Simulation summary

Within r²SCAN+rVV10, 75.8TiO2·24.2Bi2O3 glass (remark: a learned potential made the glass) is found to have a ρ of 6.21 g cm⁻³.